{"formula": "Sr2Ag2SeSF2", "sg": "P4/nmm", "xc": "r2SCAN+rVV10", "average volume per atom [Å³/atom]": 19}
{"formula": "Na2Li3Fe5O10", "sg": "R-3m", "xc": "r2SCAN+U+rVV10", "remark": "the magnetic order is undecided", "max. atomic moment [Bohr magnetons]": 4.01, "magnetisation μ0M [T]": 0.00, "energy by which FM order is favored over the best competing order [meV per magnetic atom]": -2}
{"formula": "Cu1 F1 O3 S1", "sg": "C2/m, no. 12", "xc": "HSE06", "calculated minimum direct energy gap [eV]": 3.24}
{"formula": "Nb4 S9", "sg": "R3m, no. 160", "xc": "r2SCAN+D4", "formation enthalpy [eV per atom]": -1.0}